Calculated properties

With PET-OMat-S (machine-learned potential), we obtain for SrBeSbH (11-20) (space group P3m1) (slab thickness = 4.2 Å) a γ_surf of 0.64 J/m^2.
Calculations on Nb3WCN3 (11-20) (space group P3m1) (slab thickness = 4.4 Å) with r2SCAN+D3(BJ)-ATM yield a γ_surf of 3.60 J/m^2.
Calculations on In3Se2S2 (001) (space group C2/m) (slab thickness = 6.6 Å) with r2SCAN+SOC (remark: doubtful: it includes the strain energy of another functional's geometry) yield a γ_surf of 0.28 J/m^2.
Calculations on the (11-20) surface of CrB2 (space group R-3m) (8.7 Å film) with r²SCAN (remark: doubtful: it includes the strain energy of another functional's geometry) yield a γ_surf of 3.21 J/m^2.
Calculations on Y2CuGa (110) (space group Fm-3m) (slab thickness = 7.4 Å) with r2SCAN+SOC yield a γ_surf of 1.15 J/m^2.
With PET-OMat-S (machine-learned potential), we obtain for Ta4Pt5Zn (101) (space group P4/mmm) (slab thickness = 8.3 Å) a γ_surf of 2.26 J/m^2.
Calculations on AgInSn3 (001) (space group C2/m) (slab thickness = 17.4 Å) with SevenNet-0 (machine-learned potential) yield a γ_surf of 0.34 J/m^2.
Calculations on the (100) surface of SrSeO3 (space group P21/m) (12.6 Å film) with MACE-MPA-0 (machine-learned potential) yield a γ_surf of 0.62 J/m^2.